Computed values

crystal; space group; method; result
NiGa2TeO6; C2/c; r2SCAN+U; "tellurium 5s occupation number per atom 1.5; occupied Te 5s band center relative to the valence band maximum -8.65 eV; tellurium 5p occupation number per atom 1.8; occupied Te 5p band center relative to the valence band maximum -5.04 eV; oxygen 2p occupation number per atom 5.0; occupied O 2p band center relative to the valence band maximum -3.34 eV"
Y2MnPt7P3; I-4m2; r²SCAN; "phosphorus 3p occupation number per atom 3.7; occupied P 3p band center relative to the Fermi level -5.52 eV"
TiPd12Sn3; P4/mmm; r²SCAN; "titanium 3d occupation number per atom 2.6; occupied Ti 3d band center relative to the Fermi level -2.67 eV; palladium 4d occupation number per atom 9.3; occupied Pd 4d band center relative to the Fermi level -3.02 eV; tin 5s occupation number per atom 1.4; occupied Sn 5s band center relative to the Fermi level -7.74 eV"
LaAgAu2Al2; P-3m1; r²SCAN; "gold 5d occupation number per atom 9.6; occupied Au 5d band center relative to the Fermi level -5.42 eV; aluminum 3p occupation number per atom 2.4; occupied Al 3p band center relative to the Fermi level -3.36 eV"
Ti2TaMo3; Cmmm; r²SCAN; "titanium 3d occupation number per atom 2.8; occupied Ti 3d band center relative to the Fermi level -1.38 eV; tantalum 5d occupation number per atom 4.0; occupied Ta 5d band center relative to the Fermi level -2.07 eV; molybdenum 4d occupation number per atom 5.4; occupied Mo 4d band center relative to the Fermi level -1.79 eV"
LaMgCu2Zn; I-4m2; r²SCAN; "lanthanum 5d occupation number per atom 2.6; occupied La 5d band center relative to the Fermi level -2.07 eV; lanthanum 4f occupation number per atom 0.2; occupied La 4f band center relative to the Fermi level -1.66 eV; copper 3d occupation number per atom 9.8; occupied Cu 3d band center relative to the Fermi level -3.22 eV"
Ni2PtUO8; Cmmm; r2SCAN+U; "nickel 3d occupation number per atom 8.1; occupied Ni 3d band center relative to the Fermi level -3.13 eV; platinum 5d occupation number per atom 7.3; occupied Pt 5d band center relative to the Fermi level -4.83 eV; uranium 6d occupation number per atom 1.6; occupied U 6d band center relative to the Fermi level -4.49 eV"
ScCuP2; P4/nmm; r²SCAN; "scandium 3d occupation number per atom 2.0; occupied Sc 3d band center relative to the Fermi level -2.80 eV; copper 3d occupation number per atom 9.7; occupied Cu 3d band center relative to the Fermi level -3.52 eV; phosphorus 3p occupation number per atom 3.8; occupied P 3p band center relative to the Fermi level -3.81 eV"
Gd2GaSbO7; Imma; r²SCAN; "gadolinium 5d occupation number per atom 1.1; occupied Gd 5d band center relative to the valence band maximum -3.00 eV; gadolinium 4f occupation number per atom 7.1; occupied Gd 4f band center relative to the valence band maximum -2.74 eV; gallium 4s occupation number per atom 0.5; occupied Ga 4s band center relative to the valence band maximum -5.45 eV"
BaYCo4O7; Cmc21; r2SCAN+U; "oxygen 2p occupation number per atom 5.2; occupied O 2p band center relative to the valence band maximum -3.22 eV"
IrZnGe2; Cmcm; r²SCAN; "germanium 4p occupation number per atom 2.9; occupied Ge 4p band center relative to the Fermi level -4.41 eV"
VMoRh2; P4/mmm; r²SCAN; "vanadium 3d occupation number per atom 3.8; occupied V 3d band center relative to the Fermi level -1.82 eV; molybdenum 4d occupation number per atom 5.2; occupied Mo 4d band center relative to the Fermi level -2.71 eV; rhodium 4d occupation number per atom 8.2; occupied Rh 4d band center relative to the Fermi level -3.17 eV"
V13Mo3; Amm2; r²SCAN; "vanadium 3d occupation number per atom 4.0; occupied V 3d band center relative to the Fermi level -1.38 eV; molybdenum 4d occupation number per atom 5.5; occupied Mo 4d band center relative to the Fermi level -2.28 eV"
Sr4N2HI; R-3m; r²SCAN; "nitrogen 2p occupation number per atom 4.8; occupied N 2p band center relative to the valence band maximum -0.30 eV; hydrogen 1s occupation number per atom 1.6; occupied H 1s band center relative to the valence band maximum -2.97 eV; iodine 5p occupation number per atom 5.7; occupied I 5p band center relative to the valence band maximum -3.19 eV"
Mn(SO2)2(AsF6)2; Fdd2; r2SCAN+U; "manganese 3d occupation number per atom 5.1; occupied Mn 3d band center relative to the valence band maximum -1.60 eV; arsenic 4s occupation number per atom 0.6; occupied As 4s band center relative to the valence band maximum -10.37 eV; arsenic 4p occupation number per atom 0.9; occupied As 4p band center relative to the valence band maximum -6.56 eV"
BaMgGa; Pnma; r²SCAN; "barium 5p occupation number per atom 6.0; occupied Ba 5p band center relative to the Fermi level -13.82 eV; gallium 4s occupation number per atom 1.7; occupied Ga 4s band center relative to the Fermi level -5.74 eV; gallium 4p occupation number per atom 3.5; occupied Ga 4p band center relative to the Fermi level -1.14 eV"